{"formula": "rock-salt MgO Σ3 (441)/(225)[1-10] asymmetric tilt grain boundary", "xc": "DFT (PBEsol)", "remark": "from thin grains and few k-points, so it can be tenths of an eV off; the two grains' band edges are offset, which narrows the gap", "highest occupied level relative to the bulk valence band maximum [eV]": 0.78, "lowest unoccupied level relative to the bulk CBM [eV]": -0.99}
{"formula": "the (-221) twin boundary in monoclinic HfO2", "xc": "DFT (r2SCAN)", "remark": "from thin grains and few k-points, so it can be tenths of an eV off; may depend on the cell's size", "highest occupied level relative to the bulk valence band maximum [eV]": -0.11, "lowest unoccupied level relative to the bulk CBM [eV]": 0.07}
{"formula": "Σ17 [001] symmetric tilt grain boundary on the (530) plane of diamond-type C", "xc": "DFT (r2SCAN)", "remark": "from thin grains and few k-points, so it can be tenths of an eV off", "highest occupied level relative to the bulk valence band maximum [eV]": -0.17, "lowest unoccupied level relative to the bulk CBM [eV]": -0.69}
{"formula": "Σ39 (752)[-111] symmetric tilt grain boundary in diamond-cubic Si", "xc": "DFT (r2SCAN)", "remark": "from thin grains and few k-points, so it can be tenths of an eV off", "highest occupied level relative to the bulk valence band maximum [eV]": -0.05, "lowest unoccupied level relative to the bulk CBM [eV]": 0.20}